Computed values

As1 B3 N1 Sb1 (space group P3m1) was studied in DFT (PBEsol) (remark: doubtful: the result may have an error that comes from the set-up or the analysis), where its mean distance from the B site to its first shell of neighbours equals 2.002 Å.